Simulation summary

According to r²SCAN, AcScSe2S (Cmcm) has a strongest Raman line above 50 cm⁻¹ of 233 cm⁻¹, a scattering efficiency of the strongest Raman line above 50 cm⁻¹ of 536.2 10⁻⁹ per cm and steradian, a scattering efficiency of all the Raman lines above 50 cm⁻¹, longitudinal ones aside of 1390.2 10⁻⁹ per cm and steradian, a share of the strongest Raman line in the spectrum's area of 39 % and a highest vibration at Γ, without the longitudinal shift of 314 cm⁻¹.
According to r²SCAN, rhombohedral mercuric bromide (R3̄m, No. 166) has a strongest Raman line above 50 cm⁻¹ of 195 cm⁻¹, a scattering efficiency of the strongest Raman line above 50 cm⁻¹ of 1475.5 10⁻⁹ per cm and steradian, a scattering efficiency of all the Raman lines above 50 cm⁻¹, longitudinal ones aside of 2467.3 10⁻⁹ per cm and steradian, a share of the strongest Raman line in the area of all above 50 cm⁻¹, longitudinal ones aside of 60 % and a highest vibration at Γ, without the longitudinal shift of 258 cm⁻¹.
According to r²SCAN, rhombohedral O₇P₂RbSc (R3m, No. 160) has a strongest Raman line above 50 cm⁻¹ of 1104 cm⁻¹, a scattering efficiency of the strongest Raman line above 50 cm⁻¹ of 62.9 10⁻⁹ per cm and steradian, a scattering efficiency of all the Raman lines above 50 cm⁻¹, longitudinal ones aside of 178.7 10⁻⁹ per cm and steradian and a share of the strongest Raman line in the area of all above 50 cm⁻¹, longitudinal ones aside of 35 %.